Computed values

Q: What does a mean-field microkinetic model on RPBE//rev-vdW-DF2 (worse than guessing on published processes) give for thermal atomic layer deposition of Cu on Cu(111) using [CuCl]3 and H2 (doses: 10 Pa for 2 s then 100 Pa for 10 s, with 5 s purges) (remark: this model missed its lab check; growth may be false or begin too cold, as the functionals may put it too far downhill; no growth of Cu)?
A: The net growth per cycle (GPC) of Cu at 400 °C is 0.022 atoms/nm².